Simulation summary

Task: estimate the HISS result for N on O's site next to interstitial H in wurtzite ZnO [P63mc] (net spin 1 μB at charge +1 and 0 μB at charge 0, in a metastable form at charge +1) (remark: such values missed their lab check).
Answer: Franck–Condon energy EFC in final charge state +1, from the ground-state geometry of initial charge state 0 1.04 eV and Franck–Condon energy EFC in final charge state 0, from the ground-state geometry of initial charge state +1 1.49 eV